FeCeO3 in Pnma / r²SCANh / theoretical band gap 1.3 eV